{"formula": "freestanding (101)-oriented HfO₂ thin film 12 cation layers thick, cut from the ferroelectric orthorhombic Pca2_1 phase", "case": "polarized along c, with OH⁻ and H⁺ bound to the positive and negative surfaces respectively, each at a coverage of 1 per 36 Å²", "xc": "r2SCAN+rVV10", "remark": "not checked against measurements", "relative change in interlayer spacing from the bulk value for cation layers 1 and 2 (layer 1 at the positive face of the polarisation) [%]": -9.5, "relative change in interlayer spacing from the bulk value for cation layers 2 and 3 (layer 1 at the positive face of the polarisation) [%]": 1.1, "relative change in interlayer spacing from the bulk value for cation layers 3 and 4 (layer 1 at the positive face of the polarisation) [%]": 0.5, "relative change in interlayer spacing from the bulk value for cation layers 4 and 5 (layer 1 at the positive face of the polarisation) [%]": -0.4, "relative change in interlayer spacing from the bulk value for cation layers 5 and 6 (layer 1 at the positive face of the polarisation) [%]": -0.4, "relative change in interlayer spacing from the bulk value for cation layers 6 and 7 (layer 1 at the positive face of the polarisation) [%]": 0.1}
{"formula": "the reaction NH3* → NH2* + H* on Ir(111) precovered with 5.8 NH per nm²", "case": "1.03 nm² cell", "xc": "harmonic transition-state theory on r2SCAN+rVV10//rev-vdW-DF2", "remark": "the same calculation in rev-vdW-DF2 missed its lab check on clean surfaces' barriers", "log10(k_f/s⁻¹) at 200 °C": 2.7, "log10(k_f/s⁻¹) at 300 °C": 4.4, "log10(k_f/s⁻¹) at 400 °C": 5.6, "log10 of the site-normalized backward rate constant in s⁻¹ at unit coverages, 300 °C": 6.6, "log₁₀ of the reaction probability per gas-surface collision at 300 °C, without blocking by the layer": -4.9}
{"formula": "rutile TiO₂ supercell (16 formula units) containing 1 interstitial H plus 1 Al substituting for Ti", "case": "most stable ordering identified (P1), optimized at zero stress, undistorted rutile axes labeled so that a ≤ b", "xc": "r2SCAN+rVV10", "remark": "not checked against measurements; the rutile cell can't hold a distortion that may lower it", "lattice parameter along the a axis [Å]": 4.552, "lattice parameter b [Å]": 4.616, "cell length c [Å]": 2.946, "volume per formula unit [Å^3]": 30.95, "largest departure of a unit-cell angle from 90° [degrees]": 0.4}
{"formula": "the gas-phase abstraction BBr3 + CH3 → BBr2 + CH3Br", "xc": "transition-state theory with Eckart tunneling on PW6B95-D3(BJ)//ωB97X-D3(BJ)", "base-10 logarithm of the limiting high-pressure rate constant k_∞ in cm³ molecule⁻¹ s⁻¹ at 100 °C": -26.9, "base-10 logarithm of the limiting high-pressure rate constant k_∞ in cm³ molecule⁻¹ s⁻¹ at 200 °C": -23.9, "base-10 logarithm of the limiting high-pressure rate constant k_∞ in cm³ molecule⁻¹ s⁻¹ at 300 °C": -22.0, "base-10 logarithm of the limiting high-pressure rate constant k_∞ in cm³ molecule⁻¹ s⁻¹ at 400 °C": -20.6}
{"formula": "F on Se's site in free-standing monolayer 2H-MoSe2", "xc": "r2SCAN+rVV10+SOC", "remark": "such values missed their lab check", "donor level (0/+) above E_v [eV]": 0.68, "donor level (0/+) below E_c [eV]": 0.78, "position of the +1/0 defect transition level relative to E_vac [eV]": -4.80, "acceptor level (-/0) above E_v [eV]": 1.66, "acceptor level (-/0) below E_c [eV]": -0.20, "position of the 0/-1 defect transition level relative to E_vac [eV]": -3.82}
{"formula": "hydroxylated m-ZrO₂(1̄11) with 4.5 bridging OH/nm²", "case": "reaction O-H* + Hf(NMe2)4 → O-Hf(NMe2)3* + HNMe2 (Hf(NMe2)4 = tetrakis(dimethylamido)hafnium) at a full inhibitor layer of ethanol (bound by EtOH + OH* → C2H5O* + H2O; 4.5 per nm²), less one molecule per cell,, 1.33 nm² surface unit cell, gas-phase pressure of 10 Pa", "xc": "transition-state theory on rev-vdW-DF2//r2SCAN+rVV10", "remark": "not checked against measurements; with estimated vibrations", "activation energy of the reaction from the adsorbed state, from the local Arrhenius slope at 250 °C [eV]": 0.16, "log k (base 10, k in s⁻¹) for the surface reaction from the adsorbed state at 250 °C": 11.6, "decadic logarithm of the reverse reaction rate constant, k in s⁻¹, at 250 °C": 7.3, "log10 of the fraction of impinging molecules that react at 250 °C": -3.7}
{"formula": "the gas-phase dissociative electron attachment e⁻ + SiH3(CH2SiMe3) → SiH2(CH2SiMe3) + H⁻", "xc": "ωB97M-V//ωB97X-D3(BJ)", "remark": "not checked against measurements", "thermodynamic energy threshold E_thr at 0 K [eV]": 3.16}
{"formula": "4L-WS₂ in the AbA-BcB-CbC-AcA configuration", "case": "sites labeled bottom to top, uppercase for anions and lowercase for cations", "xc": "r2SCAN+rVV10", "remark": "not checked against measurements", "E_b per interface [meV/Å²]": 22.34, "electrostatic potential jump from the vacuum below to the vacuum above [mV]": 0.0, "out-of-plane polarization P_2D (positive upward) [pC/m]": 0.000}
{"formula": "gas-phase reaction GaMe3 + NH3 → GaMe2(NH2) + CH4", "xc": "ωB97M-V//PBE0-D3(BJ)", "remark": "not checked against measurements", "ΔH(298 K) of reaction [kJ/mol]": -63.7, "reaction free energy at 298 K and 1 bar [kJ/mol]": -61, "reaction free energy at 500 K and 1 bar [kJ/mol]": -60, "reaction free energy at 700 K and 1 bar [kJ/mol]": -60}
{"formula": "hexagonal Nb₄AlC₃", "sg": "P6₃/mmc", "case": "structure optimized with r2SCAN", "xc": "PBEsol", "G/A (ballistic) across (0001) [×10¹⁵ S/m²]": 0.234, "G/A (ballistic) across (101̄0) [×10¹⁵ S/m²]": 0.369, "G/A (ballistic) across (112̄0) [×10¹⁵ S/m²]": 0.376, "G/A (ballistic) across (101̄1) [×10¹⁵ S/m²]": 0.369}
{"formula": "TiH(NH₂)* fragmentation step giving TiH* + NH₂* on a TiN(100) slab with an N/Ti mixed termination", "xc": "rev-vdW-DF2", "Ti-N separation at the saddle point for the dissociating bond [Å]": 3.33, "rigid-slab imaginary frequency at the first-order saddle point, given as a positive number [cm⁻¹]": 94, "net Bader charge on the adsorbate in the activated complex [e]": -0.33, "ΔE_ZPE‡ for the forward reaction [eV]": -0.01}
{"formula": "TS of the oxidative addition RhCl(PF₃)₂(g) + SiH₂Cl₂(g) → Rh(SiH₂Cl)Cl₂(PF₃)₂(g)", "case": "along the singlet reaction coordinate", "xc": "ωB97X-D3(BJ)", "absolute value of the imaginary frequency [cm⁻¹]": 93, "Σq_Hirshfeld (atoms of reactant 1) [e]": 0.01}
{"formula": "gas-phase reaction Hf(CH3)2Cp2 + cyclo[NHSiH2NHSiH2] → Hf(NHSiH2NHSiH2CH3)(CH3)Cp2", "case": "second reactant: a molecular model of a silazane ring of two Si; surface modeled: silicon nitride", "xc": "transition-state theory with Eckart tunneling on PBE0-D3(BJ)//ωB97X-D3(BJ)", "remark": "not checked against measurements; a structure keeps a stray imaginary mode", "base-10 logarithm of the limiting high-pressure rate constant k_∞ in cm³ molecule⁻¹ s⁻¹ at 100 °C": -24.1, "base-10 logarithm of the limiting high-pressure rate constant k_∞ in cm³ molecule⁻¹ s⁻¹ at 200 °C": -22.6, "base-10 logarithm of the limiting high-pressure rate constant k_∞ in cm³ molecule⁻¹ s⁻¹ at 300 °C": -21.7, "base-10 logarithm of the limiting high-pressure rate constant k_∞ in cm³ molecule⁻¹ s⁻¹ at 400 °C": -21.0}
{"formula": "molybdenite (MoS₂)", "sg": "P6₃/mmc", "case": "silicon interstitial", "xc": "r2SCAN+rVV10 with HSE06 band edges", "remark": "a lower state may be missing; such peaks were too low in GaN", "PL peak position for radiative hole capture by the +1 charge state [eV]": 0.80}
{"formula": "zinc-blende GaAs", "sg": "F4̄3m", "case": "gallium vacancy, charge -1, spin 1, about C3v symmetry, nucleus: Ga with 4 As at 2.44 to 2.47 Å, 2.44 Å from the atom with the most spin, mean of 3 alike", "xc": "DD-PBE0 on HSE06 geometries", "remark": "probably depends on the cell's size; the isotropic part lacks core polarization", "A_iso(⁶⁹Ga) [MHz]": -13.7, "axial hyperfine coupling constant b of ⁶⁹Ga (with A∥ = a + 2b) [MHz]": 1.19}
{"formula": "4H-SiC", "sg": "P63mc", "case": "Ga on Si's site, 4H polytype, hexagonal (h) Si site, charge -1, no free-carrier scattering, averaged over directions", "xc": "PBEsol (partly with r2SCAN force constants) + T-matrix and Boltzmann transport", "remark": "the same calculation in r2SCAN missed its lab check on dopants that give free carriers; the defect's scattering is probably a little low; from a small supercell, whose images affect the defect strongly", "defect concentration giving Δκ_L/κ_L,0 = −10% at 300 K [cm^-3]": 3.7e+18, "defect concentration giving Δκ_L/κ_L,0 = −50% at 300 K [cm^-3]": 8.7e+19}
{"formula": "Si₄O₅N₂ on (001) silicon", "case": "Si atom (bonded to 3 Si at 2.35 to 2.45 Å; 2.4 Å from the defect's centre; 3.3 Å into the Si from the interface) at a Si vacancy (charge -1; spin moment 1 μB; 1.8 Å into the Si from the interface) in a stack", "xc": "r2SCAN ΔSCF on HSE06 geometries", "remark": "atoms' shifts narrowly missed their lab check; one small model of the interface; the mean of any spin-split line; the frozen core made Si's shifts 12% too large in test molecules", "silicon 2p core-electron binding energy relative to its average inside the Si with the defect absent [eV]": -0.88}
{"formula": "tetragonal Pt₅SnP", "sg": "P4/mmm", "case": "structure optimized with r2SCAN", "xc": "PBEsol + Boltzmann transport with a constant relaxation time", "remark": "the same calculation in r2SCAN missed its lab check on Hall coefficients for a constant mean free path; the lattice has imaginary phonons at 295 K in one or more functionals; a component's sign depends on the scattering that is assumed", "ordinary low-field Hall coefficient R_H for B ∥ a at 295 K (negative for electrons) [×10⁻¹⁰ m³/C]": 1.53, "initial slope dρ_H/dB of the ordinary Hall resistivity at 295 K for B ∥ c (negative if electron-like) [×10⁻¹⁰ m³/C]": -3.46, "directionally averaged low-field Hall coefficient R_0 at T = 295 K [×10⁻¹⁰ m³/C]": -0.136}
{"formula": "Si(111) slab with H atoms on the remaining surface sites", "case": "band of the bend of SiH bonded to three Si (6 modes per cell) at the reacting site after the step SiH2Cl2(g) → SiHCl2* + H* (at two neighbouring top atoms (bare Si and bare Si)), 1.2 nm² per periodic cell", "xc": "r2SCAN+rVV10", "remark": "the product may have lower forms", "intensity-weighted ⟨ν̃_harm⟩ [cm⁻¹]": 629, "harmonic frequency with H replaced by D [cm⁻¹]": 469}
{"formula": "wurtzite ZnO", "sg": "P6₃mc", "case": "complex of a magnesium dopant on a zinc site and the zinc vacancy, in the lowest-energy configuration along its migration path", "xc": "r²SCAN", "remark": "a rival form or path lies close; not checked against measurements", "relaxation volume for q = -2, E_F at the VBM [Å^3]": 0.1, "relaxation volume ΔV_rel of the -2 charge state, Fermi energy at the conduction band edge [Å^3]": -3.2}
{"formula": "amorphous In-Ga-Zn oxide (In:Ga:Zn = 3:1:1)", "case": "In atom (bonded to 6 O; 3.24 Å from the defect) at an O vacancy (charge 0; the missing O was bonded to 3 In; nearest metals In at 1.7 Å, In at 1.8 Å, In at 2.2 Å, In at 3.2 Å and Ga at 3.6 Å)", "xc": "r²SCAN", "remark": "not checked against measurements; a learned potential made the glass; with the core hole its sign may differ", "initial-state In 1s core-level binding energy shift relative to the In average in the defect-free film [eV]": -0.12, "initial-state ΔBE(In 1s) vs. the same atom without the defect [eV]": 0.01}
{"formula": "C", "sg": "Fd-3m", "case": "Co migration by the interstitial mechanism, path: the lowest for long-range travel, charge +1", "xc": "PBEsol", "diffusion barrier [eV]": 1.00}
{"formula": "gaseous TeOBr", "case": "name: bromooxotellurium", "xc": "r2SCAN-D4//ωB97X-D3(BJ)", "remark": "not checked against measurements", "vertical ionization potential [eV]": 8.99, "IE_ad [eV]": 9.00, "EA_v [eV]": 1.83}
{"formula": "In-Ga-Zn oxide (amorphous, 4:2:3 metal atomic ratio)", "case": "nearest metal to an H on metal at an O vacancy holding one H (charge +1)", "xc": "HSE06 ΔSCF on r2SCAN geometries", "remark": "not checked against measurements; a learned potential made the glass; without the cell's charged background, about 0.2 eV higher per unit of positive charge; some sites include a lasting rearrangement of the glass", "Ga 2p ⟨ΔE_b⟩ over 7 Ga sites (zero at the mean Ga binding energy of the film without defects) [eV]": 0.30, "Ga 2p XPS binding-energy shift from the element's average in the defect-free film (lowest of 7 sites occupied by Ga) [eV]": 0.18, "Ga 2p core-level binding energy shift relative to the Ga average in the defect-free film (maximum over 7 sites where the atom is Ga) [eV]": 0.56, "Zn 2p ⟨ΔE_b⟩ over 4 Zn sites (zero at the mean Zn binding energy of the film without defects) [eV]": 0.39, "Zn 2p XPS binding-energy shift from the element's average in the defect-free film (lowest of 4 sites occupied by Zn) [eV]": 0.33, "Zn 2p core-level binding energy shift relative to the Zn average in the defect-free film (maximum over 4 sites where the atom is Zn) [eV]": 0.46}